{"compound": "Rh2In5", "space_group": "C2/m", "system": "(31-1) surface", "method": "r²SCAN", "remark": "on (31−1), nearest to Rh", "r2SCAN E_act for surface dissociation of H2 (gas-phase initial state) [eV]": 0.165}
{"compound": "orthorhombic Ti3SiN(130)", "space_group": "Cmcm", "method": "r²SCAN", "remark": "on (130), with the saddle 0.48 eV below the gas", "r2SCAN E_act for surface dissociation of H2 (gas-phase initial state) [eV]": 0}
{"compound": "tetragonal Mn2AlSi(112)", "space_group": "I4/mmm", "method": "r²SCAN", "remark": "on (112), nearest to Mn", "r2SCAN E_act for surface dissociation of H2 (gas-phase initial state) [eV]": 0.026}
{"compound": "orthorhombic ZrCuSn(101)", "space_group": "Pnma", "method": "r²SCAN", "remark": "on (101), with the saddle 0.54 eV below the gas", "r2SCAN E_act for surface dissociation of H2 (gas-phase initial state) [eV]": 0}
{"compound": "monoclinic Sc3Ni7Si4(112)", "space_group": "C2/m", "method": "r²SCAN", "remark": "on (112), with the saddle 0.15 eV below the gas", "r2SCAN E_act for surface dissociation of H2 (gas-phase initial state) [eV]": 0}
{"compound": "perovskite-type CdVO3(010)", "method": "r²SCAN", "remark": "on the CdO side of (010), with the saddle 0.06 eV below the gas", "r2SCAN E_act for surface dissociation of H2 (gas-phase initial state) [eV]": 0}
{"compound": "monoclinic Sc2Zr(100)", "space_group": "C2/m", "method": "the study of a molecule's splitting in DFT (r²SCAN, on a path from the gas that only a learned potential relaxed)", "remark": "on (100)", "r2SCAN E_act for surface dissociation of H2 (gas-phase initial state) [eV]": 0}
{"compound": "orthorhombic UTi3Tc4(112)", "space_group": "Pmmm", "method": "the study of a molecule's splitting in DFT (r²SCAN, on a path from the gas that only a learned potential relaxed)", "remark": "on (112)", "r2SCAN E_act for surface dissociation of H2 (gas-phase initial state) [eV]": 0}
{"compound": "rhombohedral Sc8N5(0001)", "space_group": "R-3m", "method": "r²SCAN", "remark": "on (0001), nearest to Sc", "r2SCAN E_act for surface dissociation of H2 (gas-phase initial state) [eV]": 0.179, "r2SCAN TS energy for H2 dissociation relative to the gas-phase molecule and clean surface [eV]": 0.18}
{"compound": "hexagonal Mg2InN(0001)", "space_group": "P63/mmc", "method": "r²SCAN", "remark": "on the Mg side of (0001), nearest to Mg", "r2SCAN E_act for surface dissociation of H2 (gas-phase initial state) [eV]": 0.917, "E_ads(dissociated H2, adjacent fragments, r2SCAN) [eV]": -0.77, "r2SCAN TS energy for H2 dissociation relative to the gas-phase molecule and clean surface [eV]": 0.92}
{"compound": "tetragonal TaNb2W2(110)", "space_group": "I4/mmm", "method": "r²SCAN", "remark": "on (110), nearest to Ta", "r2SCAN E_act for surface dissociation of H2 (gas-phase initial state) [eV]": 0.01}
{"compound": "anti-Th3P4-type La4Bi3(211)", "method": "r²SCAN", "remark": "on the first side of (211), with the saddle 0.14 eV below the gas", "r2SCAN E_act for surface dissociation of H2 (gas-phase initial state) [eV]": 0}
{"compound": "tetragonal MoBe12(101)", "space_group": "I4/mmm", "method": "r²SCAN", "remark": "on the first side of (101), with the saddle 0.87 eV below the gas", "r2SCAN E_act for surface dissociation of H2 (gas-phase initial state) [eV]": 0}
{"compound": "orthorhombic CoTh3Te2(010)", "space_group": "Cmcm", "method": "r²SCAN", "remark": "on the Th side of (010), with the saddle 0.07 eV below the gas", "r2SCAN E_act for surface dissociation of H2 (gas-phase initial state) [eV]": 0}
{"compound": "tetragonal Al2SnTe(110)", "space_group": "I-42d", "method": "r²SCAN", "remark": "on (110), nearest to Al and Sn", "r2SCAN E_act for surface dissociation of H2 (gas-phase initial state) [eV]": 0.579, "E_ads(dissociated H2, adjacent fragments, r2SCAN) [eV]": -0.69, "r2SCAN TS energy for H2 dissociation relative to the gas-phase molecule and clean surface [eV]": 0.58}
{"compound": "SrPd4Si4", "space_group": "I4/m", "system": "(001) surface", "method": "r²SCAN", "remark": "on (001), next to Pd", "r2SCAN E_act for surface dissociation of H2 (gas-phase initial state) [eV]": 0.84, "H2 dissociation barrier relative to the adsorbed molecule at the r2SCAN level [eV]": 0.95, "r2SCAN TS energy for H2 dissociation relative to the gas-phase molecule and clean surface [eV]": 0.84}